With PBEsol + Landauer transport, we obtain for the Σ3 (111)[1-10] symmetric tilt grain boundary (coherent twin) in fcc Ir (remark: the same calculation in r2SCAN missed its lab check) an area-normalized resistance of 0.0956 fΩ m², a R̄ of 15.5 % and an area-normalised Landauer conductance, G/A of 1.620 ×10¹⁵ S/m².
With PBEsol + Landauer transport, we obtain for the Σ75 (7-51)[11-2] symmetric tilt grain boundary in bcc W (remark: the same calculation in r2SCAN missed its lab check) an area-normalized resistance of 1.09 fΩ m², a R̄ of 49.9 % and an area-normalised Landauer conductance, G/A of 0.4555 ×10¹⁵ S/m².